- a-InGaZnO4 at a low density of 5.53 g/cm³, O atom (neighbours Ga at 1.93 Å (which has 4 O), Ga at 1.96 Å (4 O), Ga at 1.97 Å (4 O), Ga at 2.13 Å (5 O); 2.21 Å from the defect) at an O vacancy (charge +2; the missing O was bonded to 2 Ga and 1 Zn; nearest metals Ga at 1.8 Å, Zn at 2.0 Å, Ga at 2.1 Å, Ga at 3.3 Å and Ga at 3.7 Å): r2SCAN with a full core hole (remark: such values missed their lab check; a learned potential made the glass) E_onset(with defect) − E_onset(without defect) for the same atom's O K-edge absorption -0.24 eV, O K-edge absorption centroid shift relative to the same atom without the defect -0.36 eV
- amorphous Ga-Zn-O with Ga:Zn = 2:1, O atom (of a hydroxyl; neighbours Ga at 1.95 Å (which has 5 O), Zn at 2.10 Å (4 O), Zn at 2.10 Å (5 O); H at 1.000 Å; 1.0 Å from the defect) at interstitial H (charge +1; as a hydroxyl; nearest metals Ga at 2.4 Å, Zn at 2.5 Å, Zn at 2.5 Å, Ga at 2.7 Å and Ga at 2.8 Å): r2SCAN with half a core hole (remark: such values missed their lab check; a learned potential made the glass) E_onset(with defect) − E_onset(without defect) for the same atom's O K-edge absorption 2.13 eV, O K-edge absorption centroid shift relative to the same atom without the defect 1.20 eV
- amorphous Ga-Zn oxide (Ga:Zn = 1:2), O atom (neighbours Ga at 1.93 Å (which has 4 O), Zn at 1.95 Å (4 O), Zn at 2.00 Å (4 O), Zn at 2.11 Å (5 O); 1.43 Å from the defect) at an O vacancy (charge +2; the missing O was bonded to 1 Ga and 3 Zn; nearest metals Ga at 1.8 Å, Zn at 2.2 Å, Zn at 2.3 Å, Zn at 2.3 Å and Zn at 3.1 Å): LAK with a full core hole on r2SCAN geometries (remark: such values missed their lab check; a learned potential made the glass) E_onset(with defect) − E_onset(without defect) for the same atom's O K-edge absorption 0.20 eV, O K-edge absorption centroid shift relative to the same atom without the defect -0.24 eV